Simulation summary

Compound; Space group; Functional; Remark; Electron effective mass [m_0]
Sc4Al3N7; #166; vdW-DF2; -; 0.38
Zr2Pt2GaP; #122; r²SCAN; doubtful; 0.86
Au2Cu2TiS4; #121; HISS; -; 0.95
GaAl3InBAs6; #8; GGA-PBEsol; doubtful: the gap is so narrow that the bands may be inverted; 0.10
BePbZn2S4; #121; AK13; -; 0.39
Sr2Zn3CdO6; C2; r2SCAN+D3(BJ); -; 0.28
AgMgVSO3; #1; GGA-PBEsol; -; 2.33
RaAlO6I; #149; GGA-PBEsol; -; 0.53
RbScGeBr6; P312; LAK; doubtful; 6.84
SbGa3Se4Te2; #8; LDA; -; 0.43
Na2SrSiO4; #121; MGGAC; -; 0.46
Fr2CaZnI6; #164; r²SCAN; doubtful; 0.56
SnWS4; R3m; HSE06+D3(BJ); -; 0.78
HfTi2SnC4; #156; EV93; doubtful; 0.98
Be5S4Te; I-4m2; GGA-PBEsol; -; 0.39
KAgAlGaS4; #82; LDA; -; 0.23
NaLi3Be2Te2S2; #8; GGA-PBEsol; -; 0.49
Pb2CdSSe2; P-3m1; r2SCAN+rVV10; doubtful; 0.24
Au3NbTe4; #215; r²SCAN; doubtful; 1.14
Li2NbPO6; #148; r²SCAN; doubtful; 1.76
BeZn5Se6; P3m1; r²SCAN; -; 0.15
Li7O2I3; #139; GGA-PBEsol; -; 0.87
LaLuV2O8; I-4m2; GGA-PBEsol; -; 1.16
HgGa4As4S; #160; HSE; -; 0.06
NaAgHgSiSeTe3; #1; LDA; -; 0.10
Sr2PbO4; #139; MVS; -; 0.41
RbMgAuSe2; #13; GGA-PBEsol; doubtful: it relaxed to a cell whose proportions differ from the given one's by over 8%; 0.32
LuNbO4; Pban; MVS; -; 3.79
InBiS3; #36; r2SCAN+D3(BJ); -; 0.39
Cd2GaPN4; #31; r²SCAN; -; 0.24
TaIrCoAl; #160; MS1; -; 0.29
GaAlSb2; Pmn21; r²SCAN; -; 0.16